Computed values

PBE0-D3(BJ)//ωB97X-D3(BJ) predicts that the gas-phase reaction e + CaS → Ca⁺ + S + 2e (remark: not checked against measurements) has a thermodynamic threshold energy at 0 K of 9.56 eV.
r²SCAN with HSE06 band edges gives Sn on Ga's site in wurtzite GaN in P63mc (with the pure elements as reservoirs) (remark: not checked against measurements) a formation energy (E$_{F}$ = E$_{g}$/2) of 1.53 eV and a thermodynamically stable charge state at E$_{F}$ = E$_{VBM}$ + E$_{g}$/2 of 1 e.
ωB97X-D3(BJ) gives gaseous GaPhCl2⁻ (doublet, anion of: dichloro(phenyl)gallium) a center–ligand internuclear distance R(Ga–C) of 2.010 Å, a center–ligand internuclear distance R(Ga–Cl) of 2.270 Å, a C-Ga-Cl bond angle (min.) of 106 deg, a largest angle subtended at Ga by C and Cl of 107 deg and a Cl–Ga–Cl valence angle of 108 deg.
HSE06 on r²SCAN geometries predicts that an O atom (bonded to 1 In, 1 Ga and 1 Zn; to 1 Ga and 2 Zn without the defect; 3.01 Å from the defect) at interstitial H (charge -1; as H on metal; nearest metals Zn at 1.6 Å, Zn at 1.7 Å, Ga at 3.7 Å, In at 3.8 Å and Zn at 3.9 Å) in low-density amorphous structure of InGaZnO$_{4}$ at 4.75 grams per cubic centimetre (remark: such values missed their lab check; a learned potential made the glass; usually not the lowest form at this charge; includes a lasting rearrangement of the glass; the sign means little, as η is near 1) has a ¹⁷O quadrupolar coupling constant C_Q of -4.34 MHz.
r²SCAN+rVV10 gives dicobalt hexacarbonyl tert-butylacetylene adsorbed on Si(100)-(2×1), with one OH and one H on each dimer, and every OH on the same side of the row (molecularly adsorbed at 0.42 per nm²) a shortest O-H···O hydrogen bond length, from surface H to acceptor O of 1.98 Å and a largest adsorption-induced change in Co-C bond length of 0.010 Å.
r²SCAN+rVV10 on rescaled rev-vdW-DF2 geometries gives substitutional As at a site 5.2 Å below the Mo(111) surface (remark: the same calculation in rev-vdW-DF2 missed its lab check on pure metals) a substitutional impurity formation energy (μ_As set by gaseous AsH$_{3}$ minus 3/2 H$_{2}$, μ_Mo by bulk solid Mo) of 0.05 eV.
r2SCAN gives P$_{Al}$ in corundum (Al$_{2}$O$_{3}$) (total magnetization (μB): 0 for q = +2, 1 for q = +1) (remark: one charge is never the lowest (negative U); from an extrapolated curve; such values missed their lab check) an energy released on relaxing charge state +1 from the equilibrium geometry of charge state +2 to its own of 2.80 eV and a Huang–Rhys S of the final charge state +1 after a vertical transition at the geometry of charge state +2 of 56.
optB88-vdW//rev-vdW-DF2 gives atomic F adsorbed on N/Ti-terminated TiN(100) (remark: the same calculation in rev-vdW-DF2 missed its lab check) a chemisorption or physisorption energy (negative if bound) of -5.56 eV and an energy of formation from HF(g) and H$_{2}$(g) of -1.76 eV.
r²SCAN+rVV10 on r²SCAN geometries gives the recoil ejection of NH from the surface of Si$_{3}$N$_{4}$(0001) (β phase, NH$_{2}$ coverage: 6.0 nm⁻², NH coverage: 6.0 nm⁻²) (center-of-mass impulse on NH along the outward normal, with its N atom 2.35 Å below the highest atom and 2 N-Si bonds to the substrate, cell area 1.50 nm², T = 0 K) (remark: not checked against measurements) an unrelaxed removal energy of neutral NH (all atoms fixed) of 7.54 eV.
HSE06 gives Ca$_{Si}$ in 4H-SiC in P6$_{3}$mc (Si(k) site, total magnetization 1 μ_B (q = -1) and 0 μ_B (q = -2)) (remark: from an extrapolated curve; such barriers missed their lab check, and real ones can be far lower) a classical hole capture barrier at charge -2 from the configuration coordinate diagram of 1.16 eV.
LC-ωPBE-D3(BJ)/SMD//B3LYP-D4 with no outer waters predicts that the aqueous conversion of [Sn(C2O4)(OH)2(H2O)2] (octahedral, singlet, ligand bound by 2 carboxyl O) to [Sn(C2O4)(OH)2(H2O)3] (pentagonal bipyramidal, singlet, ligand bound by 2 carboxyl O) (balanced by liquid water; ligand, in any protonation state: oxalate) (remark: not checked against measurements) has a standard Gibbs free energy change at 25 °C of 23.2 kJ mol⁻¹.
r²SCAN+rVV10 predicts that a free-standing (111) film of 4 cation layers cut from monoclinic (P21/c) HfO2 (bare) (remark: the same calculation in HSE06 missed its lab check; the k-mesh can miss a band edge) has an E$_{vac}$ − E$_{VBM}$(bulk) averaged over both surfaces of 7.38 eV.